DFT results

1. AlGaN2 (space group No. 156), ε_biax = +1% in the (11-20) plane: r2SCAN cell volume per atom 11.1 Å³/atom